DFT results

monoclinic Sc$_2$NiSi$_2$ (space group C2/m), (20-1)-oriented surface, outermost layer Sc, subsurface ScSi / DFT-r2SCAN / tensile surface stress averaged over directions: 0.6 N/m
Ni3Sn4 (space group C2/m), (100) surface, ending in half a plane of Sn over Sn and Ni / DFT-r2SCAN / work function: 4.5 eV